With RPBE//rev-vdW-DF2, we obtain for oxygen atom transfer from adsorbed MoO((CH<sub>3</sub>)<sub>3</sub>CN) to the Mo(110) surface leaving adsorbed Mo((CH<sub>3</sub>)<sub>3</sub>CN) (remark: a ligand is bound by another atom than usual; the saddle has no imaginary mode on a rigid slab; the barrier may be too low, as DFT didn't follow the whole path; an earlier saddle may be higher) an E<sub>a</sub> from the adsorbed reactant of 0.35 eV.
Calculations on SiH<sub>2</sub>Br_ads → SiH<sub>2</sub>_ads + Br_ads on silicon-terminated TiSi<sub>2</sub>(111) with the C54 structure with optB88-vdW//rev-vdW-DF2 (remark: the same calculation in rev-vdW-DF2 missed its lab check) yield an E<sub>a</sub> from the adsorbed reactant of 0.09 eV.
Calculations on SiClN(CH<sub>3</sub>)<sub>2</sub>(ads) → SiN(CH<sub>3</sub>)<sub>2</sub>(ads) + Cl(ads) on Si-terminated Mo<sub>3</sub>Si(110) with r2SCAN+rVV10//rev-vdW-DF2 (remark: the same calculation in rev-vdW-DF2 missed its lab check) yield an E<sub>a</sub> from the adsorbed reactant of 0.70 eV.
Calculations on CH<sub>2</sub>C(ads) → CHC(ads) + H(ads) on Al-terminated Al<sub>3</sub>Ti(110) with rev-vdW-DF2 (remark: this method missed its lab check) yield an E<sub>a</sub> from the adsorbed reactant of 1.21 eV.
With rev-vdW-DF2, we obtain for the elementary step BH* → B* + H* on F/Ir(211) (F precoverage 14.6 nm⁻²) (supercell area of 1.09 nm²) (remark: this method missed its lab check on clean surfaces' barriers; the layer rearranges into a higher form than its reference, and a lower one may exist; the layer has a lower arrangement that the search missed; the layer rearranges into a lower form than its reference; the top lies below the separated reactants or products) an E<sub>a</sub> from the adsorbed reactant of 0.61 eV.
With RPBE//rev-vdW-DF2, we obtain for the reaction H2* → 2 H* on Rh(111) precovered with 7.0 Cl per nm² (1.01 nm² cell) an E<sub>a</sub> from the adsorbed reactant of 0.43 eV, an E<sub>TS</sub> − E(separately adsorbed products) of 0.63 eV and an apparent activation barrier, referenced to the gas-phase reactant of 0.47 eV.
Calculations on COOH* → CO* + OH* on Si-terminated tetragonal MoSi<sub>2</sub>(112) with RPBE//rev-vdW-DF2 yield an E<sub>a</sub> from the adsorbed reactant of 0.49 eV.
Calculations on SiH<sub>3</sub>SiH<sub>2</sub>(ads) → SiH<sub>3</sub>(ads) + SiH<sub>2</sub>(ads) on TiSi(210) (Si termination, cell axes b < c < a) with rev-vdW-DF2 (remark: this method missed its lab check) yield an E<sub>a</sub> from the adsorbed reactant of 0.90 eV.